Computed values

We ran r2SCAN+rVV10 on Ti2NbB4Cl2 [P-3m1] and found that its heat of formation is -1.27 eV/atom.
When LiInSiTe4 [I-4] is calculated with r2SCAN+rVV10, the heat of formation is -0.45 eV/atom.
When Cs2SrPbF6 [I4/m] is calculated with r2SCAN+rVV10, the heat of formation is -3.22 eV/atom.
We ran r2SCAN meta-GGA on potassium platinum phosphide (KPtP) [P2_13] and found that its heat of formation is -0.76 eV/atom.